{"compound": "ordered AlSb0.75As0.25", "space_group": "P-43m, No. 215", "system": "N replacing Sb, alloy with an ordered atomic arrangement", "method": "r2SCAN+rVV10", "QTAIM charge of the N atom with the defect in the 0 charge state [e]": -2.47}
{"compound": "rhombohedral bismuth(III) telluride", "system": "N replacing Te, at the 6c lattice site, which has 3 bismuth and 2 tellurium atoms as neighbours (mean distance 3.36 Å)", "method": "r2SCAN+rVV10", "QTAIM charge of the N atom with the defect in the -1 charge state [e]": -1.33}
{"compound": "ordered GeSe0.25S0.75", "space_group": "P-1, No. 2", "system": "N replacing Se, alloy with an ordered atomic arrangement", "method": "r2SCAN+rVV10", "QTAIM charge of the N atom with the defect in the -1 charge state [e]": -1.56}